r²SCAN predicts that the (0001) surface of SrAl2As2O7 (R-3) has a specific surface energy of 0.8 J m⁻².
GGA-PBEsol predicts that the (110) surface of D03 Fe3Ga (Fm-3m) has a specific surface energy of 2.3 J m⁻².
r2SCAN+rVV10 gives the (01-1) surface of CaAs3 (P-1) a specific surface energy of 0.8 J m⁻².
r²SCAN predicts that the (100) surface of CaZn3Pt4O12 (Im-3) has a specific surface energy of 1.4 J m⁻².
r²SCAN predicts that a (10-1)-oriented surface of monoclinic MgZr5N6 (#12) has a specific surface energy of 1.5 J m⁻².
r2SCAN+D4 predicts that a (11-1)-oriented surface of monoclinic C4S2F12 (#14) has a specific surface energy of 0.1 J m⁻².
r²SCAN predicts that the (20-1) surface of Ba3Mo2O8 (C2/c) has a specific surface energy of 0.5 J m⁻².
r²SCAN gives a (10-11)-oriented surface of C36 Laves phase HfZn2 a specific surface energy of 1.8 J m⁻².
r²SCAN predicts that a (31-1)-oriented surface of monoclinic Y5Au2 (#15) (remark: perhaps lowered by a distortion) has a specific surface energy of 1.2 J m⁻².
r²SCAN gives the (10-11) surface of Hf4N3 (R3m) a specific surface energy of 2.0 J m⁻².
r²SCAN predicts that a (131)-oriented surface of orthorhombic OsGa2 (#70) has a specific surface energy of 1.8 J m⁻².
r2SCAN+rVV10 predicts that a (1-11)-oriented surface of triclinic HZO (HfZrO4) (#2) has a specific surface energy of 1.4 J m⁻².
r²SCAN predicts that a (001)-oriented surface of monoclinic Cs2SiS3 (#12) has a specific surface energy of 0.2 J m⁻².
r²SCAN predicts that the (10-2) surface of MgP4 (P21/c) has a specific surface energy of 0.9 J m⁻².
r²SCAN predicts that the (111) surface of FeRh6B3 (Cmc21) has a specific surface energy of 2.2 J m⁻².
r²SCAN gives a (11-28)-oriented surface of hexagonal Ca2ZnGe3 (#194) a specific surface energy of 0.8 J m⁻².
r²SCAN gives a (110)-oriented surface of cubic indium germanate (remark: may be polar) a specific surface energy of 1.7 J m⁻².
r2SCAN+rVV10 gives the (101) surface of Zn2SiO5 (Imm2) a specific surface energy of 0.8 J m⁻².
r²SCAN gives a (0001)-oriented surface of rhombohedral KIrS2 (#166) a specific surface energy of 0.6 J m⁻².
r²SCAN gives a (101)-oriented surface of tetragonal Li2MnSiS4 (#82) (remark: may be polar) a specific surface energy of 0.6 J m⁻².
r2SCAN+rVV10 gives a (120)-oriented surface of ABW-type LiZnPO4·H2O a specific surface energy of 0.7 J m⁻².
r²SCAN predicts that the (20-21) surface of La2IrGe3 (P6/mmm) has a specific surface energy of 0.9 J m⁻².
r²SCAN gives a (221)-oriented surface of awaruite (FeNi3) a specific surface energy of 2.5 J m⁻².
r²SCAN gives a (001)-oriented surface of tetragonal CaIF (#129) a specific surface energy of 0.0 J m⁻².